With RPBE//rev-vdW-DF2, we obtain for SiH2N(C(CH3)(NCH(CH3)2))(CH(CH3)2) adsorbed on Cu(111) (remark: the same calculation in rev-vdW-DF2 missed its lab check) a formation energy relative to CH4(g), NH3(g), SiH4(g) and H2(g) of 8.93 eV.